CdO (F-43m), electrons by r2SCAN+SOC (remark: The undoped crystal's own electrons and holes change the coefficient by 10 μV/K or more up to 10¹⁸ per cm³ at 300 K, up to 10¹⁹ at 600 K and up to 10¹⁹ at 900 K, and the second set's often at heavier doping and lower temperature too. Those values hang on the gap, and on giving electrons and holes the same relaxation time. r2SCAN usually makes a gap too narrow. HSE06 gives these bands a gap of 0.97 eV) -> maximum PF/τ at 300 K 0.73 ×10¹⁰ W/(m K² s), maximum PF/τ at 600 K 2.6 ×10¹⁰ W/(m K² s), maximum PF/τ at 900 K 5.5 ×10¹⁰ W/(m K² s)
Ge2O3 (#148), free holes by HSE06+SOC -> maximum PF/τ at 300 K 3.4 ×10¹⁰ W/(m K² s), maximum PF/τ at 600 K 12 ×10¹⁰ W/(m K² s), maximum PF/τ at 900 K 28 ×10¹⁰ W/(m K² s)
Ca2RuH6 (calcium ruthenium hydride) (#225), electron carriers by HSE06+SOC -> maximum PF/τ at 300 K 10 ×10¹⁰ W/(m K² s), maximum PF/τ at 600 K 28 ×10¹⁰ W/(m K² s), maximum PF/τ at 900 K 47 ×10¹⁰ W/(m K² s)
Na2Zn2O3 (sodium zinc oxide) (#14), electron carriers by HSE06+SOC -> maximum PF/τ at 300 K 2.3 ×10¹⁰ W/(m K² s), maximum PF/τ at 600 K 6.3 ×10¹⁰ W/(m K² s), maximum PF/τ at 900 K 12 ×10¹⁰ W/(m K² s)